According to HSE06@PBE, Ga$_6$P$_5$As [Cm] has a calculated electronic band gap of 1.28 eV.
At the HSE06 hybrid DFT level, wurtzite SiGe [P6$_3$mc] (+2% equibiaxial strain in (0001)) shows a calculated electronic band gap of 0.74 eV. In the lab, Si0.5Ge0.5 (alloy, amorphous) shows an optical gap of 1.45 eV (film, hydrogenated a-Si,Ge:H, about 50 at.% Ge, glow discharge, Tauc plot).
At the DFT (PBEsol) level, Mg$_2$BiNbN$_4$ [I$\bar{4}$m2] shows a calculated electronic band gap of 0.00 eV.
At the PBE+D3(BJ) level, zirconium(IV) sulfide [P$\bar{3}$m1] (-2.25% equibiaxial strain in (0001)) shows a calculated electronic band gap of 0.51 eV. Experimentally, unstrained ZrS2 (P-3m1) has a band gap of 1.7 eV.
At the HSE06@PBE level, Ge$_3$Si$_{13}$ [Cm] shows a calculated electronic band gap of 1.14 eV.
According to HSE06@PBE, LiInCl4 [R-3m] (at 4 GPa) has a calculated electronic band gap of 3.54 eV.
At the r2SCAN meta-GGA level, Hf$_4$TiC$_5$ [Immm] shows a calculated electronic band gap of 0.00 eV.
At the PBEsol+U level, Mg4ZnO5 [I4/mmm] shows a calculated electronic band gap of 3.27 eV.
At the WC level, VMoN$_2$ [P$\bar{3}$m1] ((0001) biaxial strain, ε$_∥$ = +3%, ε$_⊥$ = 0) shows a calculated electronic band gap of 0.00 eV.
According to r2SCAN meta-GGA, In$_3$GaS$_4$ [I422] (P = 0.5 GPa) has a calculated electronic band gap of 0.37 eV.
According to HSE06@PBE, barium indium niobate [P4/mmm] (+3% equibiaxial strain in (001)) has a calculated electronic band gap of 2.03 eV.
At the PBE0 level, Pb2ZrTiO6 [Fm-3m] (remark: doubtful: the step to a band edge, which was taken from another method's bands, may not hold here) shows a calculated electronic band gap of 4.52 eV.
According to HSE06@PBE, a 2D form of BiSbTe$_3$ (biaxial strain ε$_∥$ = +3%) has a calculated electronic band gap of 0.92 eV.
According to HSE06@PBE, InGaAl2O6 [R3] (-2.4% biaxial strain in the (10-10) plane) has a calculated electronic band gap of 5.18 eV.
At the HSE06 hybrid DFT level, zinc-blende gallium(III) nitride shows a calculated electronic band gap of 3.05 eV. Experiment gives GaN (F-43m) a band gap of 3.23 eV (β, 300 K, direct).
At the HSE06 hybrid DFT level, TaNb$_3$As$_2$P$_2$ [Cm] (-2.4% [010] uniaxial strain, lateral dimensions fixed) shows a calculated electronic band gap of 0.00 eV.